DFT results

rock-salt SiC by DFT-LDA -> density of electronic states g(E) within roughly 0.2 eV on either side of the Fermi level 0.139 states/eV per atom, E − E(R3m) 663.6 meV/atom
Cd2TeSe [Cm], +1.5% uniaxial strain along [010] by HSE06@PBE -> calculated E<sub>g</sub> 1.1 eV